DFT results

Q: What does r²SCAN+U give for Mo₈O₂₃ [P2/c]?
A: The elastic constant C11 is 235 GPa, the elastic constant C12 is 59.7 GPa, the elastic constant C13 is 108 GPa, the elastic constant C22 is 99.1 GPa, the elastic constant C23 is 50.8 GPa and the elastic constant C33 is 183 GPa.

Q: What does r²SCAN+rVV10 give for C₁₄H₂₀N₆O₈S₂Zn [P1̄]?
A: The elastic constant C24 is -14.8 GPa, the elastic constant C25 is 0.4 GPa, the elastic constant C26 is 2.1 GPa, the elastic constant C34 is -19.3 GPa, the elastic constant C35 is -3.9 GPa and the elastic constant C36 is 1.3 GPa.